{"formula": "aluminum oxide Al2O3", "sg": "R-3c, no. 167", "case": "(01-12) cleavage through a layer of substitutional Ca on Al sites, corundum-type structure, 2.05 Ca per nm² or 1 per 2 primitive cells of the plane, neutral cell, cut between atomic planes 1.35 Å apart, with O outermost on both sides", "xc": "HSE06 on r2SCAN geometries", "remark": "not checked against measurements; may depend on the slab's thickness", "change in relaxed work of separation per Ca atom (bulk-to-surface segregation energy, negative if embrittling) [eV]": -3.06, "change in relaxed work of separation ΔW_sep/W_sep,0 relative to the pure crystal [%]": -27.6, "relaxed cleavage energy (sum over both faces) [J m-2]": 2.63}
{"formula": "surface-hydroxylated anatase TiO2(001) (4.7 OH_t/nm²)", "case": "O atom (in ClMoO2; bonded to Mo; accepting an H bond from O) of the adsorbed product of the step O-H* + MoO2Cl2 → O-MoO2Cl* + HCl, surface coverage 0.78 nm⁻²", "xc": "r2SCAN ΔSCF on r2SCAN+rVV10 geometries", "remark": "not checked against measurements; the real surface's full reconstruction is left out; the product may have lower forms", "EB(O 1s) − EB(O 1s, O bonded to Mo in MoO2Cl2 gas) [eV]": -1.65, "O 1s binding-energy shift excluding final-state relaxation, relative to O bound to Mo in gaseous MoO2Cl2 [eV]": -0.11}
{"formula": "interstitial O atom in the vicinity of the a-Al2O3/a-SiO2 interface", "case": "0.3 Å into the amorphous SiO2 from interface 2, bonded to 1 Al + 1 O + 1 Si at charge 0, bonded to 3 Al at charge -2", "xc": "r2SCAN meta-GGA", "remark": "one site in one model; a metastable level in HSE06; its depth differs with its charge; the same calculation in HSE06 missed its lab check", "Et − Ev (0/-1), a-Al2O3 [eV]": 1.06, "Et − Ev (-1/-2), a-Al2O3 [eV]": 0.91}
{"formula": "the reaction NH2* → NH* + H* on Ru(10-15) precovered with 8.9 NH per nm²", "case": "1.35 nm² cell", "xc": "harmonic transition-state theory on rev-vdW-DF2", "remark": "this method missed its lab check on clean surfaces' barriers", "log10 of the forward rate constant in s⁻¹ at 200 °C": -0.3, "log10 of the forward rate constant in s⁻¹ at 300 °C": 2.2, "log10 of the forward rate constant in s⁻¹ at 400 °C": 4.0}
{"formula": "intermetallic OsAl", "sg": "Pm-3m, no. 221", "case": "unsupported 2.33-nm-thick nanosheet with (110) faces, made, conduction along [1-10] at 300 K, 11 atomic planes thick", "xc": "r2SCAN meta-GGA", "remark": "not checked against measurements", "ballistic conductance per unit width for a Fermi level shift of -0.2 eV [G₀/nm]": 29.5, "ballistic conductance per unit width for a Fermi level shift of -0.1 eV [G₀/nm]": 29.0, "ballistic conductance per unit width for a Fermi level shift of +0.1 eV [G₀/nm]": 28.1, "ballistic conductance per unit width for a Fermi level shift of +0.2 eV [G₀/nm]": 26.3}
{"formula": "Si₂Ge-back-bonded Ge dangling bond near the interface of SiO2 with strain-free Si0.5Ge0.5(001)", "case": "0.5 Å into the Si0.5Ge0.5 from interface 2, total charge 0, reaction: Ge-H → bare Ge + H on a nearby anion", "xc": "r2SCAN meta-GGA", "remark": "one path at one site in one model; the same calculation in HSE06 missed its lab check", "forward activation energy [eV]": 1.89}
{"formula": "clean AlN(10-10)", "case": "reaction Ga(C2H5)3(g) → Ga(C2H5)2* + C2H5* (dissociative adsorption; Ga(C2H5)2 goes to the N atom and C2H5 to the Al atom) at two top atoms that face each other across a trough (bare Al and bare N), 1.23 nm² cell", "xc": "RPBE//r2SCAN+rVV10", "remark": "not checked against measurements", "adsorption energy before reaction (negative if bound) [eV]": -0.52, "ΔE_rxn from the separated reactants to the product [eV]": -0.69}
{"formula": "SnS-type PbGeS2 monolayer, GeS side up and PbS side down", "case": "coherent switching, fixed cell", "xc": "DFT (PBEsol)", "remark": "not checked against measurements", "polarization switching barrier [meV per 4-atom cell]": 80.91}
{"formula": "magnesium oxide MgO", "case": "substitutional Zn on the Mg site, charge +1, spin 1/2, about D2h symmetry, nucleus: Mg with 6 O at 2.07 to 2.13 Å, 2.13 Å from the atom with the most spin, mean of 4 alike", "xc": "r2SCAN on HSE06 geometries", "remark": "the sign means little, as η is near 1", "CQ(²⁵Mg) [MHz]": 0.91}
{"formula": "single extra Ni atom in B- and P-containing silicate glass (BPSG) with 3 B and 2 P per 14 Si", "case": "EF = Eg/2 above the VBM", "xc": "r2SCAN+rVV10 on r2SCAN geometries", "remark": "not checked against measurements; the glass is a bond-switching model", "lowest-energy charge state [e]": 1}
{"formula": "gallium nitride GaN", "sg": "P63mc, no. 186", "case": "PKA on the N sublattice, wurtzite phase, primary knock-on atom with 4 Ga nearest neighbors, 192-atom simulation cell, T = 0 K, initial velocity along [0.45 -1 0.55 0.56], 32° from the vector to a nearest neighbor, aimed 1.0 Å wide of the Ga atom 1.6 Å ahead", "xc": "r2SCAN molecular dynamics", "maximum kinetic energy of any atom other than the PKA at a recoil energy of 11.9 eV [eV]": 1.7, "maximum kinetic energy of any atom other than the PKA at a recoil energy of 14.3 eV [eV]": 2.0, "maximum kinetic energy of any atom other than the PKA at a recoil energy of 15.7 eV [eV]": 2.1, "maximum kinetic energy of any atom other than the PKA at a recoil energy of 17.2 eV [eV]": 2.3}
{"formula": "HF-modified β-Si3N4(0001) (6.0 NH2 and 6.0 NH per nm², plus 0.7 added HF per nm²)", "case": "recoil ejection of SiF(NH2) from the surface, whole SiF(NH2) group kicked along the outward surface normal, 2 Si–N bonds to the surface, group's Si atom 1.57 Å below the topmost atom, 1.50 nm² cell, 0 K", "xc": "r2SCAN+rVV10 on r2SCAN geometries", "remark": "not checked against measurements", "E_removal (neutral SiF(NH2) to infinite separation, unrelaxed) [eV]": 8.86}
{"formula": "second transition state in the aqueous cleavage of the Si-As bond of SiH2(OH)-AsH2 (a cluster model of arsenic-doped silicon) by water (helped by NH3)", "case": "3 further explicit waters, etchant at 1 mol/L, associative path; at this point: Si-As breaks", "xc": "ωB97M-V/SMD//B3LYP-D4", "Si(central)–As(leaving) Wiberg index": 0.39, "IAO partial charge of the central Si [e]": 1.23, "IAO partial charge of the leaving arsenic atom [e]": -0.57}
{"formula": "intermetallic RuAl", "sg": "Pm-3m, no. 221", "case": "Ru randomly substituted for Al, 12% of Al sites or 6.1 defects per 100 total sites, initial magnetic moments parallel, no phonons, isotropic average", "xc": "r2SCAN + Kubo-Greenwood on PBEsol geometries", "remark": "some moments ended antiparallel, which may not be the lowest order; this functional tends to overestimate metals' moments", "residual resistivity ρ_↑ of the spin channel parallel to the initial magnetic moments [micro-ohm cm]": 100, "single-spin-channel residual resistivity ρ0 (spin antiparallel to the initial magnetisation) [micro-ohm cm]": 82}
{"formula": "monoclinic ZrO2", "case": "defect pair of substitutional Mg on the Zr site and substitutional Sc on the Zr site, charge -1, atom: O with 1 O at 1.49 Å, 1 Mg at 2.05 Å and 1 Zr at 2.23 Å, 2.0 Å from the defect", "xc": "PBEsol ΔSCF on r2SCAN geometries", "remark": "such values missed their lab check", "oxygen 1s core-electron binding energy minus its value at the same site in the defect-free lattice [eV]": 1.87, "O 1s core-level shift with respect to the site-averaged pristine bulk value [eV]": 1.65}
{"formula": "cubic SrTiO3", "sg": "Pm-3m", "case": "Bi on Sr's site", "xc": "r2SCAN meta-GGA", "dNN(Bi–O) at q = +1 [Å]": 2.25, "off-center distance of the Bi dopant, charge state +1 [Å]": 0.39}
{"formula": "amorphous InGaZnO4 with 6.9 OH per nm²", "case": "reaction O-H* + HfCp(NMe2)3 → O-Hf(C5H5)(NMe2)2* + HNMe2 (first ligand exchange), 1.16 nm² cell", "xc": "RPBE//r2SCAN+rVV10", "remark": "r2SCAN+rVV10 missed its lab check on barriers; a barrierless path may exist; a higher saddle may lie on the way; one patch of a glass that a learned potential made", "ΔE‡ relative to the adsorbed reactants [eV]": 1.15, "E(TS) − E(separated reactants) [eV]": 1.46, "reverse barrier from the adsorbed products [eV]": 1.17, "overall Ea (max. rise from any state to a later state, incl. desorption) [eV]": 1.46}
{"formula": "amorphous In-Ga-Zn oxide (In:Ga:Zn = 3:1:1)", "case": "In atom (with a share of the trapped electrons; neighbours O at 2.15, 2.18, 2.24 and 2.26 Å; nearest metal Zn at 2.68 Å; 3.42 Å from the defect) at interstitial H (charge -1; as a hydroxyl; nearest metals In at 2.3 Å, Zn at 2.3 Å, Zn at 2.6 Å, In at 2.7 Å and In at 2.8 Å)", "xc": "r2SCAN meta-GGA", "remark": "a learned potential made the glass; it may ionize in a larger cell; metals trap two of the electrons, and in HSE06 such forms are almost never as stable as charge +1", "sphere-projected s population difference for the same atom (defective minus defect-free)": 0.14}
{"formula": "adsorbate-free Ge(100) reconstructed p(2×2) with buckled dimers", "case": "reaction SiCl3* → SiCl2* + Cl* (further dissociation; following Si2Cl6 → SiCl3* + SiCl3*; the grafted Si is bonded to one Ge of the surface; SiCl3 = trichlorosilyl), cell cross-section 1.28 nm² parallel to the surface", "xc": "rev-vdW-DF2//r2SCAN+rVV10", "remark": "not checked against measurements; the saddle may be that of another motion", "activation energy [eV]": 1.02, "Ea,rev [eV]": 0.82}
{"formula": "reaction of Zn(C2H5)(NH2) with NH3 to form Zn(NH2)2 and C2H6 in the gas phase", "xc": "PBE0-D3(BJ)//ωB97X-D3(BJ)", "enthalpy change from reactants to products at 298 K [kJ mol⁻¹]": -38.4}
{"formula": "β-Ga2O3", "sg": "C2/m", "case": "Ti on Ga's site next to interstitial H, charge +1, at a 6-fold site of Ga, C1 symmetry, local vibrational mode: the 2nd highest of 2, a bend or wag of H across its bond to O", "xc": "r2SCAN meta-GGA", "KE(defect H)/KE(mode)": 0.95, "fraction of the mode's kinetic energy on one O atom 0.98 Å from the defect H atom": 0.03}
{"formula": "Zr", "sg": "P63/mmc, no. 194", "case": "substitutional Ge atom", "xc": "r2SCAN meta-GGA", "remark": "not checked against measurements", "dissolution energy of Ge, referenced to bulk Ge [eV]": -1.06}
{"formula": "polar Pca2_1 Hf0.5Zr0.5O2(001) slab between the (110) faces of two molybdenum electrodes shorted together", "case": "8 cation planes thick, ordered alloy, bcc Mo strained to fit the film, abrupt single-domain model, polarization counted from cubic fluorite, with Zn in place of all the outermost cations and 1 O removed for each outermost cation at its top interface, polarized toward the top interface, at the interface that the polarization points away from", "xc": "r2SCAN+rVV10", "remark": "not checked against measurements; the film became distorted at an interface", "areal density of O(film)–Mo(electrode) contacts [per nm²]": 18.9, "minimum d(O–Mo) across the interface (film O, electrode Mo) [Å]": 2.07, "average O(film)–Mo(electrode) bond length [Å]": 2.18, "areal density of Zr(film)–Mo(electrode) contacts [per nm²]": 13.9, "minimum d(Zr–Mo) across the interface (film Zr, electrode Mo) [Å]": 2.94, "average Zr(film)–Mo(electrode) bond length [Å]": 3.41}
{"formula": "HfSiO4", "sg": "I41/amd, no. 141", "case": "defect pair of substitutional N on the O site and substitutional P on the Si site, charge -1, spin 1/2, about C1 symmetry, nucleus: O with 1 Si at 1.61 Å and 2 Hf at 2.17 to 2.18 Å, 2.17 Å from the atom with the most spin", "xc": "HSE06 hybrid DFT", "remark": "this charge is never the stable one", "oxygen-17 hyperfine interaction tensor eigenvalue closest to zero [MHz]": 4.92, "principal component of A(¹⁷O) with the second-largest magnitude [MHz]": 9.36, "¹⁷O A-tensor eigenvalue of largest magnitude [MHz]": 9.80, "core spin-polarisation contribution to A_iso(¹⁷O) [MHz]": 0.12}
{"formula": "SiH2Cl2* ⟶ SiHCl2* + H* on a 5.1 nm⁻² F-precovered, Si-terminated PtSi(011) surface (b < a < c)", "case": "1.58 nm² of surface per periodic cell", "xc": "optB88-vdW//rev-vdW-DF2", "remark": "the same calculation in rev-vdW-DF2 missed its lab check on clean surfaces' barriers; any barrier to entering the layer is left out", "Ea,app (from the gas-phase reactant) [eV]": 0.11}
{"formula": "a-Y2Si2O7", "case": "reaction Y-O + NH3 → Y-NH2 + H-O of one molecule with one Y-O bond, for one 2.3 Å bond chosen as representative, with 7 O around the Y under attack and 4 Y around the leaving O, at 98°, 105° and 125° to the bond", "xc": "transition-state theory on r2SCAN+rVV10", "remark": "not checked against measurements; a learned potential made the glass; other bonds change too; may be several orders of magnitude too high; the search is unsure in glasses with a metal; the attacked bond doesn't fully break; no tunnelling or back reaction", "lg k at 25 °C (rate constant k in s⁻¹, reactant molecule already beside the bond)": -32.2, "decadic logarithm of the rate in s⁻¹, normalised per bond, with the dissolved molecules in equilibrium with 1 bar of gas at 25 °C": -36.1}
{"formula": "uncovered (110) face of molybdenum", "case": "O atom (bonded to C and Hf, and to Mo of the surface; one of 3 alike) of intact adsorbed Hf(OiPr)4, surface coverage 0.65 nm⁻²", "xc": "r2SCAN ΔSCF on r2SCAN+rVV10 geometries", "remark": "not checked against measurements", "core-level O 1s binding-energy shift (relative to O bonded to C and Hf in gaseous Hf(OiPr)4, after adding the adsorbate-free surface's work function) [eV]": -0.42, "initial-state part of the O 1s shift (relative to O bonded to C and Hf in gaseous Hf(OiPr)4, after adding the adsorbate-free surface's work function) [eV]": 1.93, "final-state (screening) part of the O 1s shift (relative to O bonded to C and Hf in gaseous Hf(OiPr)4, after adding the adsorbate-free surface's work function) [eV]": -2.35}
{"formula": "Si(100)-(2×1), with one H on each dimer atom", "case": "reaction Si-H* + Ga(NMe2)3 → Si-Ga(NMe2)2* + HNMe2 (ligand exchange on a hydrogen-ended surface), 1.18 nm² cell", "xc": "RPBE//r2SCAN+rVV10", "remark": "not checked against measurements", "ΔE‡ relative to the adsorbed reactants [eV]": 0.53, "E(TS) − E(separated reactants) [eV]": 1.03, "reverse barrier from the adsorbed products [eV]": 1.21, "overall Ea (max. rise from any state to a later state, incl. desorption) [eV]": 1.03}
{"formula": "ordered Hf0.5Zr0.5O2", "sg": "Pc, no. 7", "case": "defect pair of substitutional W on the Hf site and a vacancy on the O sublattice, polar orthorhombic phase, Hf and Zr in alternate (001) planes, charge +1, spin 1/2, on the O site with 2 Hf and 2 Zr at a mean 2.19 Å, about C1 symmetry, nucleus: Hf with 7 O at 2.04 to 2.24 Å, 3.5 Å from the atom with the most spin", "xc": "DD-PBE0 on HSE06 geometries", "remark": "hardly checked against measurements for such a metal; the isotropic part lacks core polarization", "isotropic hyperfine coupling constant of ¹⁷⁷Hf [MHz]": 16.3, "dipolar ¹⁷⁷Hf hyperfine coupling constant T (A∥ = a_iso + 2T) [MHz]": 0.75}
{"formula": "Si₂=N• dangling bond with added F near the polar-face Si3N4/GaN interface", "case": "interface 2, GaN (000-1) (N face)/amorphous Si3N4, d = 2.5 Å into the Si3N4", "xc": "HSE06 hybrid DFT", "remark": "one site in one model; shallow levels aren't counted; a lower structure may be missing; the passivant doesn't stay bonded at the defect; the defect moves or rebonds away from this site", "q(EF = E_VBM), GaN [e]": 2, "charge state with the lowest formation energy for EF at the CBM of GaN [e]": 0.00}
{"formula": "Mn interstitial in a-HfSiO4", "case": "charge q = +1, EF − E_VBM = Eg/2, mean of the per-cell minimum-energy sites", "xc": "DD-PBE0 on r2SCAN geometries", "remark": "not checked against measurements; a learned potential made the glass; charge or spin leaves the guest in some cells", "solution energy relative to an isolated Mn atom [eV]": -2.68}
{"formula": "C-decorated Σ3(112)/[1-10] STGB in fcc-Ir", "case": "areal solute density 1.38 atoms/nm²", "xc": "r2SCAN meta-GGA", "remark": "this method missed its lab check", "ΔE_seg of the lowest-energy segregation site vs. the most stable bulk Ir site (negative = favourable) [eV]": -1.06}